First-principles data

Task: estimate the r2SCAN result for Br substituting for Fe (4-fold site) in Fe3O4 (Fd-3m) (1 in 12).
Answer: density of states within about 0.4 eV of the Fermi energy 0.403 states/eV per atom, spin polarization near the Fermi level -89.62 %, net μ_spin per cell 53 μB and maximum local spin moment 4.008 μB

Task: estimate the HISS+SOC result for a (11-20)-cut slab of KTl (thickness ≈ 11 Å) (remark: doubtful: the gap is so narrow that the bands may be crossed or inverted).
Answer: calculated band-gap energy 0.12 eV